Simulation summary

With PBEsol, we obtain for the band of the antisymmetric Hf-Cl stretch of Cl bonded to Hf (2 modes per cell) at the reacting site after the step O-H* + HfCl4 → O-HfCl3* + HCl on hydroxylated α-quartz SiO₂(0001) with 9.7 geminal Si–OH per nm² (cell area 1.4 nm²) (remark: the product may have lower forms) an avg. bond length (stretching bonds) of 2.337 angstrom.